First-principles data

compound; system; theory; remark; result
amorphous In-Zn mixed oxide with a molar In-to-Zn ratio of 5:1; "In atom (neighbours O at 2.10, 2.15, 2.21 and 2.25 Å; H at 1.83 Å; nearest metal In at 3.53 Å; 1.83 Å from the defect) at an O vacancy holding two H (charge 0; as two H on metals; the missing O was bonded to 3 In; nearest metals In at 2.0 Å, In at 2.1 Å, In at 2.2 Å, In at 3.3 Å and Zn at 3.3 Å)"; LAK on r2SCAN geometries; "such values missed their lab check, which had only other elements; a learned potential made the glass; the sign means little, as η is near 1"; "quadrupole coupling C_Q of ¹¹⁵In 248 MHz; field-gradient asymmetry η 0.91"
amorphous multicomponent oxide with In, Ga and Zn cations in a mole ratio of 3:1:1; In atom (bonded to 6 O at 2.06 to 2.46 Å), defect-free, quenched sample 6; r2SCAN with semicore states; "such values missed their lab check, which had only other elements; a learned potential made the glass"; quadrupole coupling C_Q of ¹¹⁵In -279 MHz
amorphous In-Ga oxide (In:Ga = 3:1); In atom (bonded to 6 O at 2.05 to 2.34 Å), defect-free, quenched sample 6; r2SCAN with semicore states; "such values missed their lab check, which had only other elements; a learned potential made the glass"; quadrupole coupling C_Q of ¹¹⁵In -272 MHz
amorphous In-Ga mixed oxide with a molar In-to-Ga ratio of 2:1; "In atom (bonded to 6 O; 3.87 Å from the defect) at an O vacancy holding one H (charge -1; as H on metal; the missing O was bonded to 2 In and 2 Ga; nearest metals In at 1.6 Å, In at 2.0 Å, Ga at 2.2 Å, Ga at 3.0 Å and Ga at 3.3 Å)"; r2SCAN meta-GGA; "such values missed their lab check, which had only other elements; a learned potential made the glass; it may ionize in a larger cell; metals trap two of the electrons, and in HSE06 such forms are almost never as stable as charge +1; includes a lasting rearrangement of the glass"; "quadrupole coupling C_Q of ¹¹⁵In 216 MHz; field-gradient asymmetry η 0.17"